Calculated properties

zinc-blende GaAs (F-43m), Ga on As's site, charge -1, spin 1/2, about C3v symmetry, nucleus: As with 4 Ga at 2.44 to 2.48 Å, 3.95 Å from the atom with the most spin, mean of 3 alike
functional: r2SCAN on HSE06 geometries
remark: the isotropic part lacks core polarization; in a test radical the isotropic part was over 25% off the all-electron value
A_iso(⁷⁵As): 43.2 MHz
⁷⁵As dipolar hyperfine coupling A_dip (A∥ = A_iso + 2A_dip): 13.9 MHz

alpha-quartz SiO2 (P3_221, trigonal), complex of P replacing Si and As replacing Si (P_Si–As_Si), charge +1, spin 1/2, about C1 symmetry, nucleus: As with 4 O at 1.72 to 2.01 Å, part of the defect and with the most spin
functional: HSE06 hybrid DFT
remark: this charge is never the stable one; the isotropic part lacks core polarization; in a test radical the isotropic part was over 25% off the all-electron value
A_iso(⁷⁵As): 4532 MHz
⁷⁵As dipolar hyperfine coupling A_dip (A∥ = A_iso + 2A_dip): 93.5 MHz